Ti2AlB2 (space group P63/mmc)
functional: r²SCAN
net magnetic moment μ: 0.00 Bohr magnetons per atom